Computed values

compound, symmetry, case, method, total spin magnetic moment of the cell [μB], maximum local spin moment [μB]
RbTlI2, R-3m, "Cd substituting for Tl, 1 in 7", vdW-DF-cx, 1, 0.491